Calculated properties

| formula | symmetry | method | remark | barrier to splitting gaseous CO by a learned potential, which relaxed the structures [eV] | barrier to splitting adsorbed CO by a learned potential, which relaxed the structures [eV] | transition-state energy for splitting CO by a learned potential, which relaxed the structures [eV] |
|---|---|---|---|---|---|---|
| (131) NiSi$_3$Tb surface | No. 65 | PET-MAD, on structures that it relaxed and DFT didn't | on (131), nearest to Si and Tb | 0.74 | 2.71 | 0.74 |